r²SCAN+D3(BJ) predicts that BiAsSb6Se12 (Pm) (remark: doubtful: it includes the strain energy of another functional's geometry) has a mixing energy relative to BiSb3Se6 and AsSb3Se6 in the R3m structure of -1.961 meV atom⁻¹.